tetragonal Cr2V5Mn (I4/mmm) was studied in HSE06, where its DOS within ~0.2 eV of EF equals 0.836 states/eV per atom.
Within PBEsol, tetragonal chromium monoboride (at a pressure of 15 GPa) is found to have a DOS within ~0.2 eV of EF of 0.492 states/eV per atom.
Within r2SCAN, tetragonal Cu3IrMg4 (P4/mmm) is found to have a DOS within ~0.2 eV of EF of 0.380 states/eV per atom, an isotropic shear modulus μ (Hill approximation) of 28.02 GPa, a VRH-averaged elastic modulus E of 76.35 GPa, an elastic modulus C11 of 175.4 GPa, an elastic modulus C12 of 16.73 GPa and an elastic modulus C13 of 84.40 GPa.
rhombohedral InZnSbSe (R3m) was studied in LDA, where its DOS within ~0.2 eV of EF equals 0.057 states/eV per atom.
Within PBEsol, hexagonal Cu3V (P6_3/mmc) (remark: not the ground state) is found to have a DOS within ~0.2 eV of EF of 0.875 states/eV per atom, a spin polarization near EF of 1.14 %, a maximum local spin moment of 1.206 μB and an E − E(P4/mmm) of 145.5 meV atom⁻¹.
Within PBEsol, orthorhombic MnPtY (Pmma) (remark: not the ground state) is found to have a DOS within ~0.2 eV of EF of 0.766 states/eV per atom, a spin polarization near EF of -32.50 %, an isotropic shear modulus μ (Hill approximation) of 41.89 GPa, a VRH-averaged elastic modulus E of 112.0 GPa, a maximum local spin moment of 1.503 μB and a polycrystalline Poisson's ratio ν (Hill average) of 0.337.
Ni3C (R-3c) was studied in PBEsol, where its DOS within ~0.2 eV of EF equals 0.650 states/eV per atom.
Cr2Ir (C2/m) was studied in r2SCAN, where its DOS within ~0.2 eV of EF equals 0.890 states/eV per atom.
Within TM, orthorhombic SnPtCd2 (Cmc2_1) is found to have a DOS within ~0.2 eV of EF of 0.358 states/eV per atom.
tetragonal In5CN4 (I4/m) (+2.25% equibiaxial strain in (110), other strain components zero) was studied in GAM, where its DOS within ~0.2 eV of EF equals 0.536 states/eV per atom.
tetragonal copper (Cu) (I4/mmm) was studied in optB88-vdW, where its DOS within ~0.2 eV of EF equals 0.311 states/eV per atom and its Fermi velocity averaged over the Fermi surface equals 10.99 10⁵ m/s.
B19 WIr (Pmma) was studied in HISS, where its DOS within ~0.2 eV of EF equals 0.480 states/eV per atom and its Fermi velocity averaged over the Fermi surface equals 6.403 10⁵ m/s.